Calculated properties

Task: estimate the r2SCAN meta-GGA result for orthorhombic copper metaphosphate (CuP2O6) (Pbam, #55).
Answer: formation energy per atom -1.94 eV atom⁻¹

Q: What does r2SCAN meta-GGA give for SrCaInN (Cmcm)?
A: The formation energy per atom is -0.77 eV atom⁻¹.

Task: estimate the DFT (PBE) result for hexagonal TmMgZn (P-62m, #189).
Answer: formation energy per atom -0.26 eV atom⁻¹

Task: estimate the HSEsol result for cubic lutetium oxybromide (LuOBr) (P213, #198).
Answer: formation energy per atom -2.93 eV atom⁻¹

Q: What does DFT (PBE) give for hexagonal UHS (P63/mmc, #194)?
A: The formation energy per atom is -1.04 eV atom⁻¹.

Task: estimate the r2SCAN meta-GGA result for tetragonal RbZn4SbAs2 (P4/nmm, #129).
Answer: formation energy per atom -0.33 eV atom⁻¹

Q: What does DFT (PBE) give for triclinic La3Mn2Ta2O12 (P1, #1)?
A: The formation energy per atom is -2.80 eV atom⁻¹.

Task: estimate the r2SCAN+rVV10 result for Ta3Tc (Fm-3m).
Answer: formation energy per atom -0.23 eV atom⁻¹